Crystal, Space group, System, Functional, Theoretical Eg (direct) [eV]
Hf₃S₄Se₂, "Cm, #8", "2D sheet, 2 ML", PBEsol, 0.833